## HfZrO4 (space group Pc), Y on Zr's site next to a vacancy of O, polar orthorhombic phase, Hf and Zr in alternate (001) planes, charge +2, spin 1/2, on the O site with 1 Hf and 2 Zr at a mean 2.11 Å, about C1 symmetry, nucleus: Zr with 7 O at 2.02 to 2.27 Å, 3.07 Å from the atom with the most spin
HSE results
remark: the isotropic part is numerically unsure by about 3 MHz; the isotropic part lacks core polarization
principal ⁹¹Zr hyperfine value (smallest in size): 3.31 MHz
principal ⁹¹Zr hyperfine value (middle in size): 3.96 MHz
principal ⁹¹Zr hyperfine value (largest in size): 4.23 MHz